First-principles data

According to HSE06 ΔSCF on r2SCAN geometries, a defect pair of As on the B site and H at an interstitial site in c-boron arsenide (charge -1, atom: As with 3 B at 2.03 to 2.05 Å and 1 As at 2.59 Å, bonded to the defect's own As) (remark: such values missed their lab check; one k-point can split like atoms by about 0.3 eV) has an As 3d BE shift vs. pristine crystal of -1.30 eV.

According to HSE06 ΔSCF, an As atom (bonded to 1 O at 2.00 Å, 1 Ga at 2.51 Å and 1 In at 2.70 Å; bonded to the added O; 1.1 Å into the In0.5Ga0.5As from the interface) at an As dangling bond (backed by one Al, one Ga and one In) with added OH (charge 0; 0.6 Å into the In0.5Ga0.5As from the interface) in a stack of Al2O3 on In0.5Ga0.5As(001) (As-term.) (remark: atoms' shifts narrowly missed their lab check; one small model of the interface; the alloy is an ordered stand-in) has an As 3d core-level shift relative to the same atom in the defect-free structure of 0.39 eV.